DFT results

1. Ti<sub>4</sub>Ta<sub>2</sub>Nb<sub>2</sub>W intermetallic in P-1: DFT (r2SCAN) N(E<sub>F</sub>) with SOC 1.37 per eV per atom, E<sub>coh</sub> (SOC) 5.96 eV atom⁻¹
2. K2BaRhO4 in I-4m2: DFT (r2SCAN) splitting between the top valence band and the next same-spin band 0.28 eV
3. uranium osmium phosphide (UOs<sub>4</sub>P<sub>12</sub>) in Im-3: DFT (r2SCAN) local magnetic moment on U 2.16 μB, local magnetic moment on Os -0.03 μB
4. Sc<sub>2</sub>Zr<sub>3</sub>Sn<sub>4</sub> intermetallic in P2<sub>1</sub>/c: DFT (r2SCAN) average Bader volume of Sc 13.7 Å^3, average Bader volume of Zr 17.5 Å^3, average Bader volume of Sn 32.8 Å^3
5. C<sub>18</sub>H<sub>17</sub>BrO<sub>2</sub>S in P-1: hybrid DFT (HSE06) calculated minimum direct band gap 4.57 eV, calculated band gap with SOC 4.55 eV
6. YNiIr2B in P4/mmm: DFT (r2SCAN) shortest Ni–B distance 2.03 Å, shortest Ir–B distance 2.09 Å, shortest Y–Ir distance 2.91 Å
7. KBeAsO<sub>4</sub> in I-4: r2SCAN + SOC r2SCAN band gap with spin-orbit coupling 5.21 eV
8. Ta<sub>2</sub>VMo<sub>6</sub> intermetallic in C2/m: DFT (r2SCAN) intraband plasma frequency 6.00 eV, root-mean-square Fermi velocity 6.95 ×10⁵ m/s, electrical resistivity times electron MFP 10.2 ×10⁻¹⁶ Ω m², lowest Drude plasma frequency 5.75 eV, largest principal plasma frequency 6.43 eV, ρλ product along the best axis 9.01 ×10⁻¹⁶ Ω m²
9. Mg<sub>4</sub>IrPt<sub>2</sub> intermetallic in R-3m: DFT (r2SCAN) free-carrier plasma energy without interband screening 4.34 eV, smallest principal Drude plasma energy ħω_p 4.26 eV, lowest plasmon energy 15.10 eV, localised surface plasmon Q factor (−ε<sub>1</sub>/ε<sub>2</sub>) for 633 nm light 0.62, solar absorptance at zero transmittance 35 %, T<sub>vis</sub> of a 10 nm film 28 %
10. CuSnAsS4 in Imma: DFT (r2SCAN) average Bader volume of Cu 14.2 Å^3, average Bader volume of Sn 14.9 Å^3, average Bader volume of As 15.4 Å^3, average Bader volume of S 24.3 Å^3
11. Zr<sub>4</sub>RuBi<sub>2</sub> intermetallic in I4/mcm: DFT (r2SCAN) resistivity × MFP, worst axis 63.1 ×10⁻¹⁶ Ω m², degree of spin polarization of the current 11 %
12. La<sub>5</sub>Co<sub>2</sub>Sn intermetallic in I4/mcm: DFT (r2SCAN) formation enthalpy -0.26 eV atom⁻¹
13. Cs<sub>3</sub>HClF in P2<sub>1</sub>/m: r2SCAN+rVV10 electron effective mass m* 3.10 m₀
14. Sc<sub>4</sub>RuPt<sub>3</sub> intermetallic in P4/mmm: DFT (r2SCAN) (remark: metallic, and in good metals electrons carry most of the heat) B/G 4.13, longitudinal wave speed c<sub>L</sub> 4.40 km s⁻¹, transverse wave speed c<sub>T</sub> 1.88 km s⁻¹, average sound velocity 2.12 km s⁻¹, T<sub>Debye</sub> 245 K, κ<sub>ph</sub>,min 0.68 W m⁻¹ K⁻¹
15. PuBr<sub>3</sub>F in P1: r2SCAN+rVV10 n(Pu 6d) per atom summed over filled states 1.5, centroid of the occupied Pu 6d PDOS (E<sub>VBM</sub> = 0) -2.77 eV, n(Pu 5f) per atom summed over filled states 4.9, centroid of the occupied Pu 5f PDOS (E<sub>VBM</sub> = 0) -1.38 eV, n(Br 4p) per atom summed over filled states 5.2, centroid of the occupied Br 4p PDOS (E<sub>VBM</sub> = 0) -1.65 eV
16. potassium lead plutonium bromide (K<sub>2</sub>PbPuBr<sub>8</sub>) in P2/m: r2SCAN+rVV10 shifted to the HSE06 gap refractive index for 589 nm light polarised at an angle of 40° to the a-axis 1.90, refractive index at 589 nm for light polarized along b 2.00, refractive index (589 nm, 44° from c) 2.13